Calculated properties

CdMnTe2 (Cm) was studied in GGA-PBEsol, where its mean electron mass equals 1.24 electron masses.
GaB5N4P2 (Amm2) was studied in r2SCAN+D3(BJ), where its mean electron mass equals 0.28 electron masses.
Within GGA-PBE, Li4ScNbN4 (P2/m) is found to have a mean electron mass of 0.59 electron masses.
bronze-phase TiO2 (+3.6% uniaxial deformation along [010]) was studied in GGA-PBEsol, where its mean electron mass equals 2.54 electron masses. Experiment gives unstrained TiO2 (anatase, I41/amd) an electron mass of 1 m_e (smallest effective mass, slightly oxygen-deficient).